ωB97M-V//ωB97X-D3(BJ) gives electron-impact dissociative attachment of C2F3I gas forming CFICF and F⁻ (parent molecule: trifluoroiodoethylene) (remark: not checked against measurements) a minimum energy thermochemically required for the reaction at 0 K of 2.11 eV. r²SCAN-D4//ωB97X-D3(BJ) predicts that dissociative ionization of gas-phase C2F3 by electron impact to give CF2C⁺ + F + 2e⁻ (parent molecule: trifluorovinyl radical) (remark: not checked against measurements) has a minimum energy thermochemically required for the reaction at 0 K of 15.50 eV. PBE0-D3(BJ)//ωB97X-D3(BJ) gives the gas-phase ion-pair formation e⁻ + MoO2(OMe) → MoO(OMe)⁺ + O⁻ + e⁻ (remark: not checked against measurements) a minimum energy thermochemically required for the reaction at 0 K of 12.46 eV. CCSD(T)//ωB97X-D3(BJ) predicts that electron-impact dissociative attachment of HfF4 gas forming HfF3 and F⁻ (remark: not checked against measurements) has a minimum energy thermochemically required for the reaction at 0 K of 3.61 eV. CCSD(T)//ωB97X-D3(BJ) gives the electron-impact fragmentation of RuBr2(CO)2 gas into the cation RuBr(CO)2⁺ and the atomic anion Br⁻ (remark: not checked against measurements) a minimum energy thermochemically required for the reaction at 0 K of 7.84 eV. ωB97M-V//ωB97X-D3(BJ) gives the gas-phase DEA reaction GeH2I2 + e⁻ → GeHI2⁻ + H (remark: not checked against measurements) a minimum energy thermochemically required for the reaction at 0 K of -0.07 eV. r²SCAN-D4//ωB97X-D3(BJ) predicts that the CO⁺ + FeBr(CO)2 + 2e⁻ fragmentation channel of gas-phase FeBr(CO)3 under electron impact (remark: not checked against measurements; a ground state's spin is unsure) has a minimum energy thermochemically required for the reaction at 0 K of 15.17 eV. r²SCAN-D4//ωB97X-D3(BJ) gives the gas-phase dissociative ionization e⁻ + SbI3 → SbI2⁺ + I + 2 e⁻ (remark: not checked against measurements) a minimum energy thermochemically required for the reaction at 0 K of 9.81 eV. ωB97M-V//ωB97X-D3(BJ) gives the gas-phase ion-pair formation e⁻ + BMe2(OiPr) → BMe2⁺ + OiPr⁻ + e⁻ (remark: not checked against measurements) a minimum energy thermochemically required for the reaction at 0 K of 10.08 eV. r²SCAN-D4//ωB97X-D3(BJ) predicts that the gas-phase ion-pair formation e⁻ + GeMeCl2 → GeCl2⁻ + CH3⁺ + e⁻ (remark: not checked against measurements) has a minimum energy thermochemically required for the reaction at 0 K of 9.86 eV. PBE0-D3(BJ)//ωB97X-D3(BJ) gives the gas-phase dissociative ionization e⁻ + ZrCl2(NEtMe) → ZrCl(NEtMe) + Cl⁺ + 2 e⁻ (remark: not checked against measurements; a ground state's spin is unsure) a minimum energy thermochemically required for the reaction at 0 K of 18.31 eV. ωB97M-V//ωB97X-D3(BJ) predicts that the gas-phase dissociative electron attachment e⁻ + MgCl(OMe) → Mg(OMe) + Cl⁻ (remark: not checked against measurements) has a minimum energy thermochemically required for the reaction at 0 K of 1.29 eV. CCSD(T)//ωB97X-D3(BJ) predicts that the gas-phase dissociative ionization e⁻ + AlMe2(OEt) → AlMe(OEt) + CH3⁺ + 2 e⁻ (remark: not checked against measurements) has a minimum energy thermochemically required for the reaction at 0 K of 13.34 eV. r²SCAN-D4//ωB97X-D3(BJ) gives the gas-phase dissociative ionization e⁻ + GaH(OMe)2 → Ga(OMe)2⁺ + H + 2 e⁻ (remark: not checked against measurements) a minimum energy thermochemically required for the reaction at 0 K of 10.75 eV. ωB97M-V//ωB97X-D3(BJ) gives the gas-phase dissociative electron attachment e⁻ + GaI3 → GaI2 + I⁻ (remark: not checked against measurements) a minimum energy thermochemically required for the reaction at 0 K of -0.25 eV. PBE0-D3(BJ)//ωB97X-D3(BJ) predicts that the gas-phase dissociative ionization e⁻ + NiF(acac) → NiF + acac⁺ (rearranged) + 2 e⁻ (acac: acetylacetonato) (remark: not checked against measurements) has a minimum energy thermochemically required for the reaction at 0 K of 12.72 eV. ωB97M-V//ωB97X-D3(BJ) gives the NO⁺ + Co(CO)2(PH3) + 2e⁻ fragmentation channel of gas-phase Co(CO)2(NO)(PH3) under electron impact (remark: not checked against measurements; spin-contaminated) a minimum energy thermochemically required for the reaction at 0 K of 11.04 eV. ωB97M-V//ωB97X-D3(BJ) gives the gas-phase dissociative electron attachment e⁻ + Zr(OiPr)4 → Zr(OiPr)3⁻ + OiPr (remark: not checked against measurements) a minimum energy thermochemically required for the reaction at 0 K of 4.67 eV. r²SCAN-D4//ωB97X-D3(BJ) gives the HfF3⁺ + OH⁻ channel in the electron-impact ion-pair dissociation of gas-phase HfF3(OH) (remark: not checked against measurements) a minimum energy thermochemically required for the reaction at 0 K of 12.09 eV. r²SCAN-D4//ωB97X-D3(BJ) predicts that the gas-phase DEA reaction GeF2Cl2 + e⁻ → GeF2Cl⁻ + Cl (remark: not checked against measurements) has a minimum energy thermochemically required for the reaction at 0 K of 0.19 eV. B2GP-PLYP-D3(BJ)//ωB97X-D3(BJ) predicts that the gas-phase dissociative electron attachment e⁻ + FeCp(CO)2 → FeCp(CO)⁻ + CO (remark: not checked against measurements; spin-contaminated) has a minimum energy thermochemically required for the reaction at 0 K of 1.35 eV. r²SCAN-D4//ωB97X-D3(BJ) predicts that the gas-phase ion-pair formation e⁻ + Al(OMe)3 → Al(OMe)2⁺ + OCH3⁻ + e⁻ (remark: not checked against measurements) has a minimum energy thermochemically required for the reaction at 0 K of 10.17 eV. B2GP-PLYP-D3(BJ)//ωB97X-D3(BJ) gives the gas-phase electron-impact dissociative ionization OsH4 + e⁻ → H⁺ + OsH3 + 2e⁻ (remark: not checked against measurements) a minimum energy thermochemically required for the reaction at 0 K of 16.49 eV. B2GP-PLYP-D3(BJ)//ωB97X-D3(BJ) predicts that the gas-phase ion-pair formation e⁻ + InMe(dmp) → In(dmp)⁺ + CH3⁻ + e⁻ (dmp: 3-dimethylaminopropyl) (remark: not checked against measurements) has a minimum energy thermochemically required for the reaction at 0 K of 7.47 eV.